DFT results

Within HSE, a C_N center in β-Si3N4 (charge 0, spin 1/2, on the N site with 3 Si at a mean 1.73 Å, about C3h symmetry, nucleus: Si with 4 N at 1.73 Å, 4.32 Å from the atom with the most spin, mean of 6 alike) (remark: the isotropic part lacks core polarization) is found to have an isotropic ²⁹Si hyperfine coupling a of -0.93 MHz and an axial ²⁹Si hyperfine coupling b (A∥ = a + 2b) of -0.30 MHz. Within HSE, Al on Si's site next to Al on Si's site in diamond cubic Si in Fd-3m (charge -1, spin 1/2, about D3d symmetry, nucleus: Si with 4 Si at 2.35 to 2.36 Å, 5.86 Å from the atom with the most spin, mean of 6 alike) (remark: the isotropic part lacks core polarization) is found to have an isotropic ²⁹Si hyperfine coupling a of -7.23 MHz and an axial ²⁹Si hyperfine coupling b (A∥ = a + 2b) of -1.45 MHz. Within r2SCAN on HSE06 geometries, a F_i center in zincblende Si0.5Ge0.5 in F-43m (an ordered alloy, charge 0, spin 1/2, about Cs symmetry, nucleus: Si with 4 Ge at 2.36 to 2.40 Å, 2.36 Å from the atom with the most spin, mean of 3 alike) (remark: this charge is never the stable one; the isotropic part lacks core polarization) is found to have an isotropic ²⁹Si hyperfine coupling a of -82.0 MHz and an axial ²⁹Si hyperfine coupling b (A∥ = a + 2b) of -2.93 MHz. Within HSE, a nearest-neighbor Cl_C–V_Si pair in 4H-SiC (4H polytype, charge 0, spin 1/2, on the hexagonal site of C and the quasi-cubic site of Si, about C1 symmetry, nucleus: Si with 4 C at 1.84 to 1.90 Å, 1.84 Å from the atom with the most spin, the lower in isotropic coupling's size of 2 such) (remark: the isotropic part lacks core polarization) is found to have an isotropic ²⁹Si hyperfine coupling a of 28.8 MHz and an axial ²⁹Si hyperfine coupling b (A∥ = a + 2b) of -1.25 MHz. A nearest-neighbor F_O–Sn_Si pair in α-quartz SiO2 (charge 0, spin 1/2, about C1 symmetry, nucleus: Si with 4 O at 1.59 to 1.62 Å, 3.31 Å from the atom with the most spin) was studied in PBEsol on HSE06 geometries (remark: the isotropic part lacks core polarization), where its isotropic ²⁹Si hyperfine coupling a equals -8.42 MHz and its axial ²⁹Si hyperfine coupling b (A∥ = a + 2b) equals -1.44 MHz. Within PBEsol on HSE06 geometries, a V_N center in sinoite (Si2N2O) (charge -2, spin 1/2, about C1 symmetry, nucleus: Si with 1 O at 1.68 Å, 2 N at 1.78 to 1.82 Å and 1 Si at 2.36 Å, 2.36 Å from the atom with the most spin) (remark: the isotropic part lacks core polarization) is found to have an isotropic ²⁹Si hyperfine coupling a of -27.6 MHz and an axial ²⁹Si hyperfine coupling b (A∥ = a + 2b) of -8.17 MHz.